Simulation summary

Compound & Symmetry & Case & Theory & Result \\
\hline
orthorhombic ordered Mg$_{0.5}$Zn$_{0.5}$S & Pna2$_{1}$ & temperature: 300 & r²SCAN & lattice thermal conductivity in its best direction at 300 K by the Boltzmann equation in r2SCAN 13.47 W/(m K); mean lattice thermal conductivity with one isotope of each element at 300 K by the Boltzmann equation in r2SCAN 13.27 W/(m K); share of the heat-carrying phonons' scattering that is by four-phonon collisions in r2SCAN at 300 K 8.3 %; free path beyond which half of the heat is carried at 300 K by the Boltzmann equation in r2SCAN 196.5 nm; lattice thermal conductivity along a at 300 K by the Boltzmann equation in r2SCAN 12.32 W/(m K); lattice thermal conductivity along b at 300 K by the Boltzmann equation in r2SCAN 12.73 W/(m K) \\
orthorhombic Cu3 P1 Se4 & Pmn2$_{1}$ & - & r²SCAN & lattice thermal conductivity in its best direction at 300 K by the Boltzmann equation in r2SCAN 3.34 W/(m K) \\
tetragonal K1 Li1 Te1 & P4/nmm & - & r²SCAN & lattice thermal conductivity in its best direction at 300 K by the Boltzmann equation in r2SCAN 2.82 W/(m K) \\
Ba2ZnTeO6 & C2/m & temperature: 300 & r²SCAN & lattice thermal conductivity in its best direction at 300 K by the Boltzmann equation in r2SCAN 1.42 W/(m K); mean lattice thermal conductivity with one isotope of each element at 300 K by the Boltzmann equation in r2SCAN 1.30 W/(m K); share of the heat-carrying phonons' scattering that is by four-phonon collisions at 300 K by the Boltzmann equation in r2SCAN 25.7 %; free path beyond which half of the heat is carried at 300 K by the Boltzmann equation in r2SCAN 5.5 nm; lattice thermal conductivity along a at 300 K by the Boltzmann equation in r2SCAN 1.31 W/(m K); lattice thermal conductivity along b at 300 K by the Boltzmann equation in r2SCAN 1.42 W/(m K) \\